Simulation summary

Fe4 Ni11 S16 (space group I$\bar{4}$2m) | DFT (r2SCAN) | enthalpy of formation -0.4 eV/atom
N3 P1 Si1 (space group Pna2$_1$) | DFT (r2SCAN) | net magnetic moment μ 0.0 Bohr magnetons per atom
In1 Li3 Si2 Zn1 (space group I2$_1$2$_1$2$_1$) | hybrid DFT (HSE06) | calculated band gap 0.2 eV
LuTl3B (space group Pm-3m) | DFT (r2SCAN) | net magnetic moment μ 0.0 Bohr magnetons per atom
Ga1 N1 V3 (space group Cmcm), spin polarization neglected | DFT (r2SCAN) | bulk modulus B$_0$ 203 GPa
Au3 Bi1 S3 (space group P6$_3$) | r2SCAN+D4 | calculated band gap 1.0 eV
Mn2IrPt (space group P4/mmm) | DFT (r2SCAN) | volumetric mass density 14.59 g/cm3 | energy relative to competing phases 48 meV per atom | cohesive energy 5.38 eV/atom | DOS(E$_F$) 0.78 per eV per atom
Hf2 Lu1 O8 Ta1 (space group P1) | r2SCANh | net magnetic moment μ 0.0 Bohr magnetons per atom